Computed values

formula & space group & case & method & remark & static dielectric constant κ \\
\hline
NaSr2TlCl6 & R3 & - & GGA-PBEsol & - & 7.6 \\
K2HgSe & Fm-3m & - & GGA-PBEsol & - & 19.3 \\
Be2Zn2TeSe3 & Pm & +1% biaxial strain in the (100) plane & r²SCAN & - & 9.0 \\
Li2CdI4 & P-42m & -1.2% biaxial strain in the (001) plane & r²SCAN & - & 5.6 \\
Sc2S3 & C2/m & -0.75% uniaxial strain along [010] & r²SCAN & - & 18.4 \\
Li2CsSbBr6 & R-3 & - & r²SCAN & - & 10.5 \\
SrAlInSnO6 & R3 & +2% biaxial strain in the (11-20) plane & r²SCAN & - & 9.6 \\
ordered Mg0.8Cd0.2S & I-4m2 & - & GGA-PBEsol & - & 7.2 \\
WN2 & P6422 & - & GGA-PBEsol & doubtful & 23.2 \\
LiMg2GaS4 & I-42m & - & r2SCAN+D4 & - & 6.7 \\
TlKTeSe4 & Cm & +0.8% biaxial strain in the (001) plane & GGA-PBEsol & doubtful & 30.9 \\
CoSrO6Br & P312 & -0.5% uniaxial strain along [0001] & r²SCAN & - & 10.1 \\